DFT results

When tetragonal In5P4Sb (I-4m2) (-1.5% uniaxial strain along [001]) is calculated with DFT (PBEsol) (remark: doubtful: the gap is so narrow that the bands may be crossed or inverted), the calculated energy band gap is 0.07 eV.